First-principles data

Q: What does ωB97X-D3(BJ) give for gaseous InF3(py)⁻ (doublet, anion of: trifluoro(pyridine)indium)?
A: The ZPE correction is 2.518 eV.

Task: estimate the HSE06-D3(BJ)//r²SCAN+rVV10 result for the ligand transfer F* + SiHCl(CH3)2 → Cl* + SiHF(CH3)2, which hands Cl to a top Hf atom (originally bonded to 5 F and 1 O) on amorphous HfO2 with 6.7 F per nm² (1.19 nm² cell) (remark: r2SCAN+rVV10 missed its lab check on barriers; a higher saddle may lie on the way; one patch of a glass that a learned potential made; the barrier may be largely the molecule's release from another site; the surface is metastable, as it has a lower form).
Answer: barrier height measured from the adsorbed state 1.22 eV, transition-state energy relative to the separated reactants 0.04 eV, backward barrier from the adsorbed product state 0.80 eV and overall activation barrier including product desorption (maximum energy increase from any state to a subsequent one) 1.22 eV